Simulation summary

Within r²SCAN, monoclinic As2PdPtSr2 (Pc) is found to have a mean distance from Pt to its 3 nearest neighbours of 2.483 Å and a mean distance from Pd to its 3 nearest neighbours of 2.509 Å.
orthorhombic Au2Ca4P4PdPt (Imm2) was studied in r²SCAN, where its mean distance from Pt to its 3 nearest neighbours equals 2.373 Å.